First-principles data

GGA-PBEsol run on Si at the Σ7 (21-30)[0001] symmetric tilt grain boundary in hcp Ru, one solute atom per 0.61 nm² (remark: only its sign in r2SCAN was checked against measurements; the host has moments that may be an artifact) finished: Rice-Wang change in the work of separation per solute atom (negative if embrittling) (solute left where the cleavage finds it) = -0.22 eV
r2SCAN-D4//ωB97X-D3(BJ) run on gas-phase dissociative ionization e⁻ + SiI(OMe)2 → SiI(OMe) + OCH3⁺ (rearranged) + 2 e⁻ (remark: not checked against measurements) finished: thermochemical threshold energy at 0 K = 10.43 eV
ωB97M-V//ωB97X-D3(BJ) run on gaseous WCl4(OH), name: tetrachloro(hydroxo)tungsten finished: change in the cation's energy on relaxing from the neutral's geometry = -0.32 eV, change in the anion's energy on relaxing from the neutral's geometry = -0.32 eV
a collision-limit estimate on CCSD(T)//PBE0-D3(BJ) with Lindemann falloff run on gas-phase reaction MoH2(EtCp)2 → MoH2(EtCp) + EtCp (remark: not checked against measurements; a ground state's spin is unsure; the products need a change of spin) finished: log10 of an upper bound on the rate constant in s⁻¹ (300 °C, in 100 Pa of N2) = -24.2
HISS + transition-state theory with a kT/h prefactor run on a regular O atom near the interface of amorphous HfO2 on amorphous In3GaZn2O8, 2.1 Å into the amorphous HfO2 from interface 2, total charge +1, reaction: O-H → H on another O, sought towards the channel's middle (remark: one path at one site in one model; not checked against measurements) finished: log10 of the zero-point-corrected reverse rate per second (at 125 °C) = 7.1, log10 of the zero-point-corrected reverse rate per second (at 400 °C) = 9.7
r2SCAN meta-GGA run on rutile GeO2 (space group P42/mnm), As on Ge's site next to N on O's site, charge 0, atom: As with 1 N at 1.78 Å and 5 O at 1.85 to 1.90 Å, part of the defect finished: Bader charge of As (ground state) = 2.68 e
r2SCAN with semicore states run on amorphous Ga2O3, Ga atom (bonded to 4 O at 1.81 to 1.90 Å) (the lower in coupling of 2 such), defect-free, quenched sample 1 (remark: such values missed their lab check; a learned potential made the glass) finished: quadrupole coupling C_Q of ⁷¹Ga = -24.5 MHz
PBE0-D3(BJ)//ωB97X-D3(BJ) run on the gas-phase dissociative ionization e⁻ + Ru(EtCp)Me(CO)2 → Ru(EtCp)(CO)2 + CH3⁺ + 2 e⁻ (remark: not checked against measurements) finished: thermochemical threshold energy at 0 K = 12.26 eV
LAK on r2SCAN geometries run on amorphous InGaZnO4 (cooled at 3 K/ps), O atom (bonded to 3 In and 1 Zn; 2.73 Å from the defect) at an O vacancy holding one H (charge -1; as H on metal; the missing O was bonded to 1 In, 1 Ga and 1 Zn; nearest metals In at 1.7 Å, Ga at 1.8 Å, Zn at 2.1 Å, Zn at 2.8 Å and Ga at 3.1 Å) (remark: such values missed their lab check; a learned potential made the glass; metals trap two of the electrons, and in HSE06 such forms are almost never as stable as charge +1) finished: quadrupole coupling C_Q of ¹⁷O = 1.85 MHz
PBEsol ΔSCF on r2SCAN+rVV10 geometries run on bare AlN(10-10), surface Al atom (bonded to 3 N, and to N of the adsorbate; level with the adsorbate-free surface's top heavy atom; one of 2 alike) beside intact adsorbed SiH(NMe2)3, coverage 1.08 per nm² (remark: its lab check passed, but had no case like this; its calibration, in a metal, may not carry over; at best metastable, as a reacted form is lower) finished: core-level Al 2p3/2 binding energy (from the vacuum level of the adsorbate-free surface, calibrated to one measured line) = 77.87 eV
PBE0-D3(BJ)/SMD//B3LYP-D4 run on aqueous cleavage of the Si-Si bond of Si(SiH3)(PH2)(OH)-SiH3 (a cluster model of silicon with phosphorus) by HF2⁻, 3 further explicit waters, etchant at 1 mol/L, associative path (remark: this method missed its lab check) finished: Gibbs energy barrier at 25 °C (largest rise from the reactants or any minimum reached first) = 80.5 kJ/mol, log10 of the Eyring rate per bond in s⁻¹ (25 °C, 1 mol/L of etchant) = -1.3
r2SCAN+rVV10 run on AlN (wurtzite), Y content 8.33% of cation sites, (0001) film at +2% biaxial strain, one quasi-random Al44Y4N48 cell finished: effective coordination number of Al = 4.0, mean bond length of Al = 1.917 Å, effective coordination number of Y = 4.2, mean bond length of Y = 2.219 Å, effective coordination number of N = 3.8, mean bond length of N = 1.925 Å
PBE0-D3(BJ)/SMD//B3LYP-D4 run on aqueous Hf-O scission with H2O2 as the etching species (no O-O cleavage, Hf(OH)2F-OHf(OH)3 cluster for HfO2), 3 further explicit waters, etchant at 1 mol/L, a path on which the metal first binds the new group (remark: this method missed its lab check; includes the metal's uptake of water; the metal may hold too few waters; forms with a further bridge, which can be much lower, were left out) finished: Gibbs energy of the reactant complex relative to the separated reactants (25 °C) = -51.8 kJ/mol, Gibbs energy of the first intermediate relative to the separated reactants (with the bond whole and a new group other than water on the metal, 25 °C) = -60.9 kJ/mol, Gibbs energy of the second intermediate relative to the separated reactants (with the bond whole and a new group other than water on the metal, 25 °C) = -96.9 kJ/mol, Gibbs energy of the third transition state relative to the separated reactants (2 H transfers, 25 °C) = -49.5 kJ/mol, Gibbs energy of the third intermediate relative to the separated reactants (with the bond whole and a new group other than water on the metal, 25 °C) = -47.9 kJ/mol, Gibbs energy of the fourth intermediate relative to the separated reactants (with the bond whole and a new group other than water on the metal, 25 °C) = -48.3 kJ/mol
ωB97X-D3(BJ) run on gaseous Zn(SiCl2CH3)(CH3) finished: dipole moment = 2.68 D
a mean-field microkinetic model on RPBE//rev-vdW-DF2 (worse than guessing on published processes) run on Nb(N(CH3)2)5/purge/SiH3Cl/purge thermal ALD process for NbSi2 on NbSi2(10-12) (Si termination), doses: 10 Pa for 2 s then 100 Pa for 10 s, with 5 s purges (remark: this model missed its lab check; growth from the precursor alone may be false; the model has no sink for the precursor's carbon, so any that stays limits growth; saturation is unsure, as dense layers rebuild the surface; no growth of NbSi2; that may be false, as this functional puts deposition too far uphill) finished: net Nb growth per cycle (400 °C) = 0.00 atoms/nm², net Si growth per cycle (400 °C) = 0.00 atoms/nm²
r2SCAN meta-GGA run on zinc blende gallium arsenide, migration of the Y(Ga)–V(Ga) pair, path: the lowest for long-range travel, charge -3 (remark: this method missed its lab check) finished: migration volume (positive if pressure raises the barrier) = 1.0 Å³, slope of the migration barrier with tensile biaxial strain in the (001) plane (minimum over orientations) = -51 meV/%, slope of the migration barrier with tensile biaxial strain in the (001) plane (maximum over orientations) = 68 meV/%, slope of the migration barrier with tensile strain under uniaxial stress along [110] (minimum over orientations) = -40 meV/%, slope of the migration barrier with tensile strain under uniaxial stress along [110] (maximum over orientations) = 81 meV/%
r2SCAN+rVV10 run on bond-switching model of amorphous SiO2 at normal density, one N2 molecule, at one cell's bottleneck, in a ring of 10 Si and 10 O atoms, centred 2.62 Å from the nearest atom of the undisturbed glass, closest contact N to O 2.61 Å (remark: this method missed its lab check on average over such films; the glass is a bond-switching model) finished: barrier to permeation (highest point of the easiest path through the glass, relative to the free gas) = 0.25 eV, barrier to diffusion (highest point of the easiest path through the glass, relative to the lowest site) = 0.55 eV, zero-point correction to the barrier to permeation = 0.04 eV
PBE0-D3(BJ)//ωB97X-D3(BJ) run on the gas-phase dissociative electron attachment e⁻ + AlHMe2 → AlHMe + CH3⁻ (remark: not checked against measurements) finished: thermochemical threshold energy at 0 K = 3.45 eV
r2SCAN+rVV10 run on hydroxylated monoclinic ZrO2 (-111) surface with a bridging OH density of 4.5 nm⁻², reaction [C4H10O3P]H* + MoO2Cl2 → [C4H10O3P]MoOCl2(OH)* at a full inhibitor layer of butylphosphonic acid (bound by BuPO3H2 + OH* → PC4H10O3* + H2O; 4.5 per nm²), less one molecule per cell,, 1.33 nm² cell (remark: not checked against measurements; a chelated product may be lower; the reference layer relaxed to a lower form) finished: reaction energy (from the separated reactants to the adsorbed products) = -0.17 eV
ωB97M-V/SMD//B3LYP-D4 run on solute Sn(OH)2F-OSn(OH)3 in liquid H2O, before any attack on the bond shown by the dash finished: Sn-O Wiberg bond order (bond to the leaving group) = 0.71, intrinsic atomic orbital charge on the central Sn = 2.08 e, intrinsic atomic orbital charge on the leaving O = -1.02 e, HOMO energy = -11.564 eV, LUMO energy (may be a diffuse state) = -0.750 eV
ωB97M-V//PBE0-D3(BJ) run on gaseous RuHF2 finished: ground-state spin multiplicity = 4
harmonic transition-state theory on r2SCAN+rVV10//rev-vdW-DF2 run on dissociation step c-CH(O)CHCHCHCH(ad) → c-C5H5(ad) + O(ad) on iridium (111) (remark: the same calculation in rev-vdW-DF2 missed its lab check on barriers) finished: log10 of the forward rate constant in s⁻¹ (200 °C) = 2.1, log10 of the forward rate constant in s⁻¹ (300 °C) = 4.0, log10 of the forward rate constant in s⁻¹ (400 °C) = 5.4, log10 of the backward rate constant in s⁻¹ (300 °C, per site at unit coverages) = -0.9
r2SCAN+rVV10 run on CF3 on Si(100)(2×1) with a single OH and a single H on each dimer, the OH groups aligned on one side of the row, coverage 0.85 per nm², intact (remark: at best metastable, as a reacted form is lower in r2SCAN+rVV10; a bond of the surface opens) finished: deformation energy of the surface = 2.42 eV, deformation energy of the adsorbate = 0.28 eV, interaction energy of the deformed adsorbate and surface = -3.63 eV, nonlocal dispersion term of the adsorption energy = -0.22 eV, zero-point energy change on adsorption = 0.04 eV, highest harmonic wavenumber of the adsorbate = 1150 cm-1
PBE0-D3(BJ)//ωB97X-D3(BJ) run on gas-phase ion-pair formation e⁻ + SiI(NMe2) → SiI⁺ + NMe2⁻ + e⁻ (remark: not checked against measurements) finished: thermochemical threshold energy at 0 K = 10.70 eV